Calculations on Ti₂NiAl₃ (space group P6₃/mmc) with r²SCAN yield an elastic shear modulus of 101 GPa and a Young's modulus of elasticity of 243 GPa.